| crystal | symmetry | system | functional | remark | result |
|---|---|---|---|---|---|
| gaseous InCl(OH)2⁻ | - | doublet, anion of: chlorodihydroxoindium | ωB97X-D3(BJ) | - | distance between In and Cl 2.481 Å; centre-to-ligand In–O distance 2.069 Å; smallest chlorine–indium–oxygen angle 102 deg; largest angle subtended at In by Cl and O 111 deg; θ(O–In–O) 103 deg |
| pristine MgO(100) | - | Ga atom (bonded to 3 C, and to O of the surface) of intact adsorbed GaMe3, coverage 0.71 per nm² | PBEsol ΔSCF on r2SCAN+rVV10 geometries | its lab check passed, but had no case like this; its calibration, in a metal, may not carry over | Ga 2p3/2 binding energy (referenced to the vacuum level of the adsorbate-free surface, calibrated to one measured line) 1120.84 eV |
| ferroelectric o-phase (Pca21) ZrO$_{2}$ (001) layer between two grounded Ti-terminated TiN (111) contacts | - | 6 cation planes thick, rock-salt TiN strained to fit the film, abrupt single-domain model, polarization counted from cubic fluorite, planes counted from the interface that the polarization points away from | r2SCAN+rVV10 | not checked against measurements | out-of-plane polar off-centering of cations relative to anions in cation plane 2 0.21 Å; out-of-plane polar off-centering of cations relative to anions in cation plane 3 0.23 Å; out-of-plane polar off-centering of cations relative to anions in cation plane 4 0.22 Å; out-of-plane polar off-centering of cations relative to anions in cation plane 5 0.22 Å |
| gaseous TeMeEt | - | - | PBE0-D3(BJ) | - | permanent dipole moment 1.48 D; HOMO eigenvalue -5.66 eV; theoretical HOMO-LUMO separation 5.13 eV; zero-point vibrational energy (ZPVE) 267.6 kJ/mol; standard entropy S° at 298 K 352 J/(mol K); harmonic wavenumber of the strongest infrared band 3038 cm^-1 |
| gas-phase reaction ZnH2 + H2S → ZnH(SH) + H2 | - | - | ωB97M(2)//PBE0-D3(BJ) | not checked against measurements; the barrier from the reactants' complex may be much higher | enthalpy of activation, ΔH‡, at T = 298 K for a single step, with separated reactants as the zero of enthalpy 68.6 kJ/mol |
| am-InGaZnO$_{4}$ | - | O atom (bonded to 1 In, 1 Ga and 2 Zn; 3.96 Å from the defect) at interstitial H (charge +1; as a hydroxyl; nearest metals Zn at 2.3 Å, Ga at 2.4 Å, Zn at 2.8 Å, In at 3.0 Å and Ga at 3.1 Å) | r2SCAN meta-GGA | such values missed their lab check; a learned potential made the glass; the structure isn't a minimum in HSE06; includes a lasting rearrangement of the glass | ¹⁷O C_Q -3.64 MHz; quadrupolar asymmetry 0.51 |
| amorphous TiO$_{2}$ with 4.1 OH/nm² | - | reaction [C5H5N]H* + Hf(NMe2)4 → [C5H5N]Hf(NMe2)3* + HNMe2 (Hf(NMe2)4 = tetrakis(dimethylamido)hafnium) at a full inhibitor layer of pyridine (bound by pyridine + H* → C5H6N*; 1.4 per nm²), less one molecule per cell,, 1.46 nm² cell, gas at 10 Pa | transition-state theory on optB88-vdW//r2SCAN+rVV10 | not checked against measurements; a higher saddle may lie on the way; a product has no bond to the surface, and might desorb; from a constrained structure, not a true saddle; one patch of a glass that a learned potential made; with estimated vibrations | log10 of the net rate per site in s⁻¹ at 150 °C, for this reaction in the absence of competing ones -0.7; log10 of the net rate per site in s⁻¹ at 250 °C, for this reaction in the absence of competing ones 2.3; log10 of the net rate per site in s⁻¹ at 350 °C, for this reaction in the absence of competing ones 2.8 |
| amorphous In-Ga-Zn oxide (In:Ga:Zn = 1:2:1) | - | O atom (bonded to 2 In and 1 Ga; to 1 In and 2 Ga without the defect; 1.98 Å from the defect) at an O vacancy (charge +2; the missing O was bonded to 1 In and 2 Ga; nearest metals In at 1.8 Å, Ga at 1.9 Å, Ga at 2.2 Å, Ga at 3.5 Å and Zn at 3.7 Å) | HSE06 on r2SCAN geometries | such values missed their lab check; a learned potential made the glass; includes a lasting rearrangement of the glass | ¹⁷O C_Q 6.28 MHz |
| the reaction SiCl3CH3* → SiCl2CH3* + Cl* on Si-terminated IrSi(011) (axes b < a < c) | - | - | RPBE//rev-vdW-DF2 | further bonds break past the saddle | TS energy vs. gas-phase reactant 1.44 eV |
| rutile GeO2 | P42/mnm | C migration by the interstitial mechanism, path: the lowest for long-range travel, charge +2 | HSE06 hybrid DFT | not checked against measurements | E$_{m}$ 3.33 eV; migration volume (positive if pressure raises the barrier) 1.4 Å³; dE_m/dε for in-plane biaxial strain, (001) plane (ε > 0 in tension) 8 meV/%; smallest signed change in migration barrier per unit tensile strain over all orientations, uniaxial stress along [100] -2 meV/%; largest (most positive) strain coefficient of the migration energy among orientations, under uniaxial tension along [100] 6 meV/% |
| adsorption structure of CF$_{3}$COOH on bare, non-hydroxylated α-MoO$_{3}$(010) | - | coverage 0.77 per nm², intact | RPBE-D3//r2SCAN+rVV10 | not checked against measurements | energy of adsorption, negative when adsorption is favorable -0.30 eV |
| otherwise clean silicon (001)-(2×1) surface | - | reaction SH* → S* + H* (decomposition of an adsorbed fragment; the group's H moves to a surface Si atom that is two bonds from its site, and its S atom bonds to a surface Si atom that is two bonds from its site) at the two atoms of one dimer (Si-SH and Si-H), 2.36 nm² cell | r2SCAN+rVV10 | not checked against measurements | ΔE$_{rxn}$, product at the best site found -0.60 eV |
| gas-phase dissociative ionization e⁻ + ZnH(OtBu) → ZnH + OtBu⁺ (rearranged) + 2 e⁻ | - | - | CCSD(T)//ωB97X-D3(BJ) | not checked against measurements | minimum energy thermochemically required for the reaction at 0 K 10.04 eV |
| amorphous SiO$_{2}$ with 4.1 OH/nm² | - | HfCl4 adsorbed on a full inhibitor layer of trimethoxy(propyl)silane (bound by Si(nPr)(OMe)3 + H* → SiC5H13O2* + CH4O; 2.8 per nm²), less one molecule per cell,, 1.45 nm² cell, gas at 10 Pa | transition-state theory on rev-vdW-DF2//r2SCAN+rVV10 | not checked against measurements; one patch of a glass that a learned potential made; the slab has a lower form; with estimated vibrations | log₁₀ of the equilibrium fractional surface coverage of the undissociated molecule at 250 °C, reactions excluded -3.4 |
| Rh_6 cluster on β-Si$_{3}$N$_{4}$(10$\bar{1}$0) with 4.5 NH$_{2}$ and 4.5 NH groups per nm² | - | unreacted with the surface | rev-vdW-DF2 | the same calculation in r2SCAN+rVV10 missed its lab check; an atom lies within the surface; a lower flat form between the capping groups may have been missed | energy of the heaped or upright form less the flat-lying form -2.09 eV |
| MnBr → Mn + Br (gas phase) | - | - | ωB97M-V//ωB97X-D3(BJ) | not checked against measurements; includes a large, rough spin-orbit shift | dissociation energy at 0 K 2.67 eV |
| SiMe3(NMe2) adsorbed on bare monoclinic HfO2(-111) | - | coverage 0.76 per nm², intact | r2SCAN+rVV10 | - | substrate deformation energy E$_{def}$,sub 0.22 eV; adsorbate contribution to the deformation energy 0.28 eV; ΔE$_{int}$ of the deformed adsorbate and slab -1.92 eV; non-local van der Waals contribution to the adsorption energy -0.58 eV |
| the reaction MoH2* → MoH* + H* on Mo(110) | - | - | rev-vdW-DF2 | - | transition-state Mo–H bond length for the bond being broken 2.37 Å; magnitude of the imaginary vibrational wavenumber at the saddle point, slab kept rigid 561 cm^-1; q$_{ads}$(TS), net Bader charge -0.64 e; ZPE difference between transition state and initial state -0.08 eV |
| fluorinated monoclinic ZrO2(-111), with 18.0 F per nm² | - | top Zr atom (originally bonded to already come out onto the surface, 6.4 Å from its site, and has 6 F) carrying 1 Br (the surface has 1 F fewer), in a rebuilt form of the surface, 1.33 nm² cell | r2SCAN+rVV10 | a state may be metastable; the surface has many rebuilt forms, and lower ones may exist; the surface is metastable, as it has a lower form | atoms-in-molecules (AIM) Bader charge of Zr 2.71 e; outward movement of the Zr atom 0.00 Å; minimum Zr-surface bond length 2.20 Å; no. of Zr-surface bonds left 3 |
| the reaction SiO* → O* + Si* on Si-terminated hexagonal MoSi2(10-11) | - | - | rev-vdW-DF2 | this method missed its lab check | forward activation barrier from the adsorbed reactant 0.46 eV; TS energy vs. gas-phase reactant -2.24 eV |
| aqueous conversion of [Sn(C5H7O2)(H2O)2]⁺ (distorted seesaw, singlet, ligand bound by 2 carbonyl O) to [Sn(C5H7O2)(H2O)]⁺ (trigonal pyramidal, singlet, ligand bound by 2 carbonyl O) | - | balanced by liquid water; ligand, in any protonation state: acetylacetonate | ωB97M-V/SMD//B3LYP-D4 with no outer waters | not checked against measurements | ΔG° at 25 °C 4.5 kJ/mol |
| gaseous WOS2 | - | name: oxodisulfidotungsten | ωB97M-V without VV10//ωB97X-D3(BJ) | - | permanent dipole moment 3.99 D |
| fcc iridium | - | S$_{Ir}$ center | RPBE | the same calculation in PBEsol missed its lab check | minimum principal component of the elastic dipole tensor (positive = expansive) 4.5 eV; intermediate principal elastic dipole component (sign convention: positive = expansive) 4.5 eV; maximum eigenvalue of the elastic dipole tensor P$_{ij}$ (positive = expansive) 6.2 eV |
| polar Pca2₁ ZrO$_{2}$ containing In on 6.25% of cation sites together with compensating O-site vacancies on 1.56% of O sites | - | (001) film at -2% biaxial strain, one quasi-random Zr30In2O63 cell, single domain, axis 1 the long one and 3 along the polarization as counted from fluorite | r2SCAN meta-GGA | not checked against measurements | second-order elastic constant C11 414 GPa; second-order elastic constant C22 388 GPa; second-order elastic constant C33 409 GPa; second-order elastic constant C23 149 GPa; second-order elastic constant C13 132 GPa; second-order elastic constant C12 187 GPa |
| dissociation step *Al(C$_{2}$H$_{5}$)$_{3}$I → *Al(C$_{2}$H$_{5}$)$_{2}$I + *C$_{2}$H$_{5}$ on the (111) facet of Al$_{3}$Sc terminated by both Al and Sc | - | - | harmonic transition-state theory on optB88-vdW//rev-vdW-DF2 | the same calculation in rev-vdW-DF2 missed its lab check on barriers; an adsorbate has partly split; no saddle, as the path falls straight to the products | log10 of the reverse rate constant in s⁻¹ at 300 °C, per site at unit coverages 3.3 |
| Zn-Hf co-doped wurtzite AlN with 16.7% Zn and 16.7% Hf on the cation sites | - | (0001) film at +3% biaxial strain, one quasi-random Al32Zn8Hf8N48 cell, single domain | r2SCAN+rVV10 | - | frozen-ion piezoelectric constant e33 -0.39 C/m²; internal-strain term of e33 3.43 C/m²; clamped-ion elastic stiffness C33 375 GPa |
| gas-phase reaction WOCl4 → WOCl3 + Cl | - | - | r2SCAN+rVV10//PBE0-D3(BJ) | - | 298 K enthalpy of reaction 307.3 kJ/mol |
| zinc-blende aluminium arsenide | - | Cu$_{i}$ center, charge +1, no free-carrier scattering, 1e20 defects/cm³ | PBEsol (partly with r2SCAN force constants) + T-matrix and Boltzmann transport | the same calculation in r2SCAN missed its lab check on dopants that give free carriers; the defect's scattering is probably a little low | κ$_{L}$ at 200 K 38.3 W/(m·K); κ$_{L}$ at 400 K 22.1 W/(m·K); κ$_{L}$ at 600 K 15.8 W/(m·K) |
| Ru(10$\bar{1}$5) bearing a Cp adlayer | - | 1.35 nm² cell | rev-vdW-DF2 | - | work function for an areal density of 0.7 adsorbates per nm² 4.39 eV; Δq$_{Bader}$ per adsorbate (mean, negative for electron gain) at 0.7 nm⁻² -0.35 e; work function for an areal density of 1.5 adsorbates per nm² 4.07 eV; Δq$_{Bader}$ per adsorbate (mean, negative for electron gain) at 1.5 nm⁻² -0.34 e; work function for an areal density of 2.2 adsorbates per nm² 3.90 eV; Δq$_{Bader}$ per adsorbate (mean, negative for electron gain) at 2.2 nm⁻² -0.39 e |
| isolated slab with 8 metal-atom layers built from bulk P21/c ZrO$_{2}$ in the (110) orientation | - | with 2 H2O taken up on each face per 39 Å² cell | r2SCAN+rVV10 | not checked against measurements | cation sublattice layer spacing L1–L2 (L1 at the surface, both faces averaged) 1.423 Å; cation sublattice layer spacing L2–L3 (L1 at the surface, both faces averaged) 2.173 Å; cation sublattice layer spacing L3–L4 (L1 at the surface, both faces averaged) 1.491 Å; cation sublattice layer spacing L4–L5 (L1 at the surface, both faces averaged) 2.143 Å |
| gaseous SiMe(OMe)2 | - | name: dimethoxo(methyl)silicon | ωB97M-V//ωB97X-D3(BJ) | not checked against measurements | ionization energy without geometry relaxation 7.27 eV; IP_ad 5.80 eV; EA (vertical) 0.50 eV; adiabatic EA 1.24 eV; vertical detachment energy of the anion 1.94 eV |
| amorphous Al2O3 with 7.2 F per nm² | - | reaction [C6H7N]* + MoO2Cl2 → [C6H7N]·MoO2Cl2 at a full inhibitor layer of aniline (bound by aniline → aniline*; 0.9 per nm²), 1.11 nm² cell, gas at 10 Pa | transition-state theory on ωB97M-V//r2SCAN+rVV10 | not checked against measurements; one patch of a glass that a learned potential made; the slab has a lower form; with estimated vibrations | Arrhenius parameter E$_{a}$ for the rate constant from the adsorbed state at 400 °C 1.51 eV; log10 of the forward rate constant from the adsorbed state (s⁻¹) at 400 °C 1.9; log10 of the reverse rate constant in s⁻¹ at 400 °C 12.7; activation energy from the local Arrhenius slope for gaseous product desorption at 400 °C 0.93 eV; 400 °C desorption rate constant of the gaseous product, as log10(k/s⁻¹) 11.3; log10 of the reactive sticking probability at 400 °C -10.1 |